1. Pb2ZrTiO6 in Fm-3m: DFT (PBEsol) crystallographic density Dx 8.271 g/cm^3, average nearest-neighbor distance 2.145 Å, lattice parameter along the a axis 8.049 Å, average distance from the Pb site to its 12 nearest neighbors 2.846 Å
2. Cd₂BeS₂Se in No. 44: DFT (PBEsol) crystallographic density Dx 4.800 g/cm^3, average nearest-neighbor distance 2.263 Å, lattice parameter along the a axis 3.916 Å, unit cell dimension b 11.68 Å, lattice constant c 5.701 Å, average distance from the Be site to its 4 nearest neighbors 2.191 Å